Simulation summary

| Compound | Symmetry | System | Theory | Density of states within about 0.2 eV of the Fermi level [states/eV per atom] |
|---|---|---|---|---|
| Rh3Cu | P4/mmm | on the lattice of Ag3Cu | HSE | 0.722 |